formula & space group & case & method & remark & result & lab value \\
\hline
ScGaInN3 & Pm & 1 + 1 superlattice & DFT-PBE & - & V/N 14.3 A^3/atom & - \\
wurtzite CdSe & #186 & - & DFT-HSE06 & - & calculated electronic band gap 1.32 eV & band gap 1.73 eV (bulk) \\
TiSnS2TeSe & #156 & superlattice with 2/2 periodicity & PBE+D3(BJ) & - & ρ 5.286 g/cm³; avg. NN distance r_NN 2.588 Å; cell length a 3.631 Å; cell length c 24.06 Å; average bond length from Se to its 3 closest atoms 2.633 Å; average bond length from Te to its 3 closest atoms 2.871 Å & - \\
BN & - & sheet, two layers, parallel, N over B & PBE+D2 & doubtful & ionization potential (IP) 5.69 eV & - \\